Calculated properties

- B₄N₂PAs [P3m1]: GFN1-xTB (tight binding) bulk modulus 212 GPa
- BaSr₃O₃ (barium strontium oxide) [R3m]: MACE-MPA-0+D3(BJ) (machine-learned potential) bulk modulus 27 GPa
- intermetallic SrCa₃Zn₂ [P4mm]: BLYP bulk modulus 27 GPa
- VMoSi₄ (vanadium molybdenum silicide) [C2/m]: PET-OMat-S (machine-learned potential) bulk modulus 186 GPa